Computed values

FeRh3O6 (R3) was studied in Meep, on r2SCAN+U with the gap of HSE06, where its wire grid polarizer contrast ratio at 365 nm equals 31.9 dB and its wire-grid transmittance T at λ = 365 nm equals 63 %.